| compound | system | method | remark | ¹⁷O C_Q [MHz] |
|---|---|---|---|---|
| non-crystalline InGaZnO4 | O atom (bonded to 1 In and 3 Zn at 1.92 to 2.22 Å), undefected host, quenched structure no. 8 | HSE06 on r2SCAN geometries | such values missed their lab check; a learned potential made the glass; the sign means little, as η is near 1 | -2.68 |